DFT results

Task: estimate the SevenNet-0 (machine-learned potential) result for CoVO4 (space group No. 65).
Answer: frequency of the lowest Γ-point optical mode (negative values denote imaginary frequencies) -248.1 cm-1

Q: What does DFT-PBE give for a 2D slab of ordered MoS0.5Se1.5 (uniaxially strained by +3.2% along a shortest lattice vector, transverse dimensions unchanged) (remark: doubtful)?
A: The electron affinity (EA) is 4.06 eV.

Task: estimate the revTPSS result for In2GaAlP4 (space group No. 8) (remark: doubtful: it includes the strain energy of another functional's geometry).
Answer: E_f -0.28 eV atom⁻¹

Q: What does DFT-r2SCAN give for α-Fe2O3?
A: The cell parameter a is 5.041 Å, the c lattice constant is 13.73 Å, the crystal density is 5.266 g/cm³, the mean nearest-neighbour distance is 1.920 Å, the shortest O–X distance (X in the first shell) is 1.920 Å and the maximum first-shell bond length around oxygen is 1.920 Å.
In the lab, it shows a = 5.039, c = 13.76 Å (hematite, powder, hydrothermal, annealed at 673 K, 36 nm crystallites, 0.35% water loss, X-ray diffraction) and a density of 5.24 g/cm³ (α, mineral).